* TlCu2S2 (#139), relaxed using the r2SCAN functional: r2SCAN + spin-orbit coupling Sharvin conductance per unit area through the (001) plane 0.184 ×10¹⁵ S/m², Sharvin conductance per unit area through the (100) plane 0.424 ×10¹⁵ S/m², Sharvin conductance per unit area through the (110) plane 0.409 ×10¹⁵ S/m², Sharvin conductance per unit area through the (101) plane 0.412 ×10¹⁵ S/m², Sharvin conductance per unit area through the (111) plane 0.405 ×10¹⁵ S/m²